Simulation summary

LAK gives indium monosulfide [I4/mmm] (P = 0.5 GPa) a calculated band gap E_g of 0.63 eV. Experimentally, InS (orthorhombic, Pnnm) at ambient pressure has a band gap of 1.9 eV.